Calculated properties

According to r²SCAN+rVV10, Hf₃₂.₈Lu₆.₇O₃₀.₃N₃₀.₃ glass (remark: a learned potential made the glass; this method failed its lab check; its conductivities tend to be low) has a Allen-Feldman thermal conductivity (600 K) of 0.950 W/(m K).
At the r²SCAN+rVV10 level, amorphous Si61Mg39 oxide (remark: a learned potential made the glass; this method failed its lab check; its conductivities tend to be low) shows a Allen-Feldman thermal conductivity (600 K) of 1.21 W/(m K).
At the r²SCAN+rVV10 level, Al₁₈.₅Si₁₈.₅O₅₉.₂N₃.₈ glass (remark: a learned potential made the glass; this method failed its lab check; its conductivities tend to be low) shows a Allen-Feldman thermal conductivity (600 K) of 1.31 W/(m K).
At the r²SCAN+rVV10 level, amorphous Si40Se52Te8 (remark: a learned potential made the glass; this method failed its lab check; its conductivities tend to be low) shows a Allen-Feldman thermal conductivity (600 K) of 0.175 W/(m K).
According to r²SCAN+rVV10, ZTO glass (Sn:Zn = 51:49) (remark: a learned potential made the glass; this method failed its lab check; its conductivities tend to be low) has a Allen-Feldman thermal conductivity (100 K) of 0.457 W/(m K), a Allen-Feldman thermal conductivity (150 K) of 0.602 W/(m K), a Allen-Feldman thermal conductivity (200 K) of 0.700 W/(m K), a Allen-Feldman thermal conductivity (250 K) of 0.768 W/(m K), a Allen-Feldman thermal conductivity (400 K) of 0.872 W/(m K) and a Allen-Feldman thermal conductivity (500 K) of 0.904 W/(m K).
At the r²SCAN+rVV10 level, Sn-Ga-Zn-O glass (cation ratio Sn:Ga:Zn = 46:35:19) (remark: a learned potential made the glass; this method failed its lab check; its conductivities tend to be low) shows a Allen-Feldman thermal conductivity (600 K) of 0.977 W/(m K).
According to r²SCAN+rVV10, amorphous As37S39Se24 (remark: a learned potential made the glass; this method failed its lab check; its conductivities tend to be low) has a Allen-Feldman thermal conductivity (100 K) of 0.136 W/(m K), a Allen-Feldman thermal conductivity (150 K) of 0.147 W/(m K), a Allen-Feldman thermal conductivity (200 K) of 0.152 W/(m K), a Allen-Feldman thermal conductivity (250 K) of 0.155 W/(m K), a Allen-Feldman thermal conductivity (400 K) of 0.158 W/(m K) and a Allen-Feldman thermal conductivity (500 K) of 0.159 W/(m K).
According to r²SCAN+rVV10, amorphous Zr41Hf37Ge22 oxide (remark: a learned potential made the glass; this method failed its lab check; its conductivities tend to be low) has a Allen-Feldman thermal conductivity (600 K) of 0.999 W/(m K).
At the r²SCAN+rVV10 level, amorphous Hf51Al49 oxynitride with 36% N (remark: a learned potential made the glass; this method failed its lab check; its conductivities tend to be low) shows a Allen-Feldman thermal conductivity (100 K) of 0.357 W/(m K), a Allen-Feldman thermal conductivity (150 K) of 0.521 W/(m K), a Allen-Feldman thermal conductivity (200 K) of 0.656 W/(m K), a Allen-Feldman thermal conductivity (250 K) of 0.760 W/(m K), a Allen-Feldman thermal conductivity (400 K) of 0.939 W/(m K) and a Allen-Feldman thermal conductivity (500 K) of 0.998 W/(m K).
According to r²SCAN+rVV10, Mg-doped Al₂O₃ glass (24 cation % Mg) (remark: a learned potential made the glass; this method failed its lab check; its conductivities tend to be low) has a Allen-Feldman thermal conductivity (100 K) of 0.590 W/(m K), a Allen-Feldman thermal conductivity (150 K) of 0.928 W/(m K), a Allen-Feldman thermal conductivity (200 K) of 1.18 W/(m K), a Allen-Feldman thermal conductivity (250 K) of 1.36 W/(m K), a Allen-Feldman thermal conductivity (400 K) of 1.66 W/(m K) and a Allen-Feldman thermal conductivity (500 K) of 1.76 W/(m K).
At the r²SCAN+rVV10 level, amorphous Zr73La21Ti6 oxide (remark: a learned potential made the glass; this method failed its lab check; its conductivities tend to be low) shows a Allen-Feldman thermal conductivity (600 K) of 1.04 W/(m K).
At the r²SCAN+rVV10 level, amorphous Si72Ca28 oxide (remark: a learned potential made the glass; this method failed its lab check; its conductivities tend to be low) shows a Allen-Feldman thermal conductivity (100 K) of 0.434 W/(m K), a Allen-Feldman thermal conductivity (150 K) of 0.588 W/(m K), a Allen-Feldman thermal conductivity (200 K) of 0.691 W/(m K), a Allen-Feldman thermal conductivity (250 K) of 0.763 W/(m K), a Allen-Feldman thermal conductivity (400 K) of 0.892 W/(m K) and a Allen-Feldman thermal conductivity (500 K) of 0.938 W/(m K).
At the r²SCAN+rVV10 level, arsenic-antimony-sulfur glass (8 at.% As, 60 at.% Sb and 32 at.% S) (remark: a learned potential made the glass; this method failed its lab check; its conductivities tend to be low) shows a Allen-Feldman thermal conductivity (100 K) of 0.152 W/(m K), a Allen-Feldman thermal conductivity (150 K) of 0.162 W/(m K), a Allen-Feldman thermal conductivity (200 K) of 0.166 W/(m K), a Allen-Feldman thermal conductivity (250 K) of 0.168 W/(m K), a Allen-Feldman thermal conductivity (400 K) of 0.171 W/(m K) and a Allen-Feldman thermal conductivity (500 K) of 0.171 W/(m K).
At the r²SCAN+rVV10 level, amorphous Sb24Se28Te28S20 (remark: a learned potential made the glass; this method failed its lab check; its conductivities tend to be low) shows a Allen-Feldman thermal conductivity (600 K) of 0.149 W/(m K).
According to r²SCAN+rVV10, arsenic-antimony-selenium glass (19 at.% As, 31 at.% Sb and 50 at.% Se) (remark: a learned potential made the glass; this method failed its lab check; its conductivities tend to be low) has a Allen-Feldman thermal conductivity (100 K) of 0.144 W/(m K), a Allen-Feldman thermal conductivity (150 K) of 0.153 W/(m K), a Allen-Feldman thermal conductivity (200 K) of 0.156 W/(m K), a Allen-Feldman thermal conductivity (250 K) of 0.158 W/(m K), a Allen-Feldman thermal conductivity (400 K) of 0.160 W/(m K) and a Allen-Feldman thermal conductivity (500 K) of 0.161 W/(m K).
At the r²SCAN+rVV10 level, amorphous Ge45Se55 (remark: a learned potential made the glass; this method failed its lab check; its conductivities tend to be low) shows a Allen-Feldman thermal conductivity (600 K) of 0.199 W/(m K).
At the r²SCAN+rVV10 level, amorphous La41Al28Hf17Si14 oxide (remark: a learned potential made the glass; this method failed its lab check; its conductivities tend to be low) shows a Allen-Feldman thermal conductivity (100 K) of 0.371 W/(m K), a Allen-Feldman thermal conductivity (150 K) of 0.508 W/(m K), a Allen-Feldman thermal conductivity (200 K) of 0.605 W/(m K), a Allen-Feldman thermal conductivity (250 K) of 0.674 W/(m K), a Allen-Feldman thermal conductivity (400 K) of 0.782 W/(m K) and a Allen-Feldman thermal conductivity (500 K) of 0.816 W/(m K).
At the r²SCAN+rVV10 level, Pb-Al-La-Te-O glass (cation ratio Pb:Al:La:Te = 19:15:15:51) (remark: a learned potential made the glass; this method failed its lab check; its conductivities tend to be low) shows a Allen-Feldman thermal conductivity (600 K) of 0.507 W/(m K).
At the r²SCAN+rVV10 level, Zn-In-Zr-O glass (cation ratio Zn:In:Zr = 39:31:30) (remark: a learned potential made the glass; this method failed its lab check; its conductivities tend to be low) shows a Allen-Feldman thermal conductivity (600 K) of 0.984 W/(m K).
At the r²SCAN+rVV10 level, Zr-Nb-Ge-Te-O glass (cation ratio Zr:Nb:Ge:Te = 69:21:5:5) (remark: a learned potential made the glass; this method failed its lab check; its conductivities tend to be low) shows a Allen-Feldman thermal conductivity (600 K) of 1.11 W/(m K).
According to r²SCAN+rVV10, germanium-tellurium-selenium glass (39 at.% Ge, 33 at.% Te and 28 at.% Se) (remark: a learned potential made the glass; this method failed its lab check; its conductivities tend to be low) has a Allen-Feldman thermal conductivity (600 K) of 0.145 W/(m K).
At the r²SCAN+rVV10 level, germanium-antimony-tellurium-selenium glass (10 at.% Ge, 21 at.% Sb, 59 at.% Te and 10 at.% Se) (remark: a learned potential made the glass; this method failed its lab check; its conductivities tend to be low) shows a Allen-Feldman thermal conductivity (100 K) of 0.141 W/(m K), a Allen-Feldman thermal conductivity (150 K) of 0.146 W/(m K), a Allen-Feldman thermal conductivity (200 K) of 0.148 W/(m K), a Allen-Feldman thermal conductivity (250 K) of 0.149 W/(m K), a Allen-Feldman thermal conductivity (400 K) of 0.150 W/(m K) and a Allen-Feldman thermal conductivity (500 K) of 0.151 W/(m K).
According to r²SCAN+rVV10, Ta/Zr-doped La₂O₃ glass (14 cation % Ta and 8 cation % Zr) (remark: a learned potential made the glass; this method failed its lab check; its conductivities tend to be low) has a Allen-Feldman thermal conductivity (100 K) of 0.408 W/(m K), a Allen-Feldman thermal conductivity (150 K) of 0.535 W/(m K), a Allen-Feldman thermal conductivity (200 K) of 0.619 W/(m K), a Allen-Feldman thermal conductivity (250 K) of 0.675 W/(m K), a Allen-Feldman thermal conductivity (400 K) of 0.757 W/(m K) and a Allen-Feldman thermal conductivity (500 K) of 0.781 W/(m K).
According to r²SCAN+rVV10, germanium-arsenic-tellurium glass (24 at.% Ge, 12 at.% As and 64 at.% Te) (remark: a learned potential made the glass; this method failed its lab check; its conductivities tend to be low) has a Allen-Feldman thermal conductivity (100 K) of 0.126 W/(m K), a Allen-Feldman thermal conductivity (150 K) of 0.131 W/(m K), a Allen-Feldman thermal conductivity (200 K) of 0.132 W/(m K), a Allen-Feldman thermal conductivity (250 K) of 0.133 W/(m K), a Allen-Feldman thermal conductivity (400 K) of 0.134 W/(m K) and a Allen-Feldman thermal conductivity (500 K) of 0.134 W/(m K).
At the r²SCAN+rVV10 level, (Ti₀.₃₉Hf₀.₃₇Zr₀.₂₄)O₂ glass (remark: a learned potential made the glass; this method failed its lab check; its conductivities tend to be low) shows a Allen-Feldman thermal conductivity (100 K) of 0.409 W/(m K), a Allen-Feldman thermal conductivity (150 K) of 0.592 W/(m K), a Allen-Feldman thermal conductivity (200 K) of 0.733 W/(m K), a Allen-Feldman thermal conductivity (250 K) of 0.837 W/(m K), a Allen-Feldman thermal conductivity (400 K) of 1.01 W/(m K) and a Allen-Feldman thermal conductivity (500 K) of 1.06 W/(m K).
According to r²SCAN+rVV10, SiC₁.₁₅₆N₀.₉₆₉ glass (ρ = 2.604 g/cm³) (remark: a learned potential made the glass; this method failed its lab check; its conductivities tend to be low) has a Allen-Feldman thermal conductivity (100 K) of 0.459 W/(m K), a Allen-Feldman thermal conductivity (150 K) of 0.746 W/(m K), a Allen-Feldman thermal conductivity (200 K) of 0.965 W/(m K), a Allen-Feldman thermal conductivity (250 K) of 1.12 W/(m K), a Allen-Feldman thermal conductivity (400 K) of 1.39 W/(m K) and a Allen-Feldman thermal conductivity (500 K) of 1.47 W/(m K).
According to r²SCAN+rVV10, (Ti₀.₁Te₀.₉)O₂ glass (remark: a learned potential made the glass; this method failed its lab check; its conductivities tend to be low) has a Allen-Feldman thermal conductivity (100 K) of 0.294 W/(m K), a Allen-Feldman thermal conductivity (150 K) of 0.379 W/(m K), a Allen-Feldman thermal conductivity (200 K) of 0.439 W/(m K), a Allen-Feldman thermal conductivity (250 K) of 0.482 W/(m K), a Allen-Feldman thermal conductivity (400 K) of 0.554 W/(m K) and a Allen-Feldman thermal conductivity (500 K) of 0.577 W/(m K).
According to r²SCAN+rVV10, Ti-Al-O glass (cation ratio Ti:Al = 51:49) (remark: a learned potential made the glass; this method failed its lab check; its conductivities tend to be low) has a Allen-Feldman thermal conductivity (600 K) of 1.65 W/(m K).
At the r²SCAN+rVV10 level, amorphous Y63Sc21Zr9Hf7 oxynitride with 25% N (remark: a learned potential made the glass; this method failed its lab check; its conductivities tend to be low) shows a Allen-Feldman thermal conductivity (600 K) of 1.03 W/(m K).
At the r²SCAN+rVV10 level, germanium-arsenic-selenium glass (20 at.% Ge, 46 at.% As and 34 at.% Se) (remark: a learned potential made the glass; this method failed its lab check; its conductivities tend to be low) shows a Allen-Feldman thermal conductivity (100 K) of 0.142 W/(m K), a Allen-Feldman thermal conductivity (150 K) of 0.152 W/(m K), a Allen-Feldman thermal conductivity (200 K) of 0.156 W/(m K), a Allen-Feldman thermal conductivity (250 K) of 0.159 W/(m K), a Allen-Feldman thermal conductivity (400 K) of 0.161 W/(m K) and a Allen-Feldman thermal conductivity (500 K) of 0.162 W/(m K).
According to r²SCAN+rVV10, Pb-doped TiO₂ glass (15 cation % Pb) (remark: a learned potential made the glass; this method failed its lab check; its conductivities tend to be low) has a Allen-Feldman thermal conductivity (100 K) of 0.439 W/(m K), a Allen-Feldman thermal conductivity (150 K) of 0.651 W/(m K), a Allen-Feldman thermal conductivity (200 K) of 0.806 W/(m K), a Allen-Feldman thermal conductivity (250 K) of 0.916 W/(m K), a Allen-Feldman thermal conductivity (400 K) of 1.09 W/(m K) and a Allen-Feldman thermal conductivity (500 K) of 1.15 W/(m K).
According to r²SCAN+rVV10, Ta-La-O glass (cation ratio Ta:La = 65:35) (remark: a learned potential made the glass; this method failed its lab check; its conductivities tend to be low) has a Allen-Feldman thermal conductivity (600 K) of 0.738 W/(m K).